Computed values

With GGA-PBEsol, we obtain for NiAs-type PtBi a calculated VBM–CBM gap of 0.00 eV. When PtBi (P63/mmc) is measured, the band gap is 0 eV (B8_1, a metal, no gap). With GGA-PBEsol, we obtain for Ag2CuSi (No. 123) a calculated VBM–CBM gap of 0.00 eV.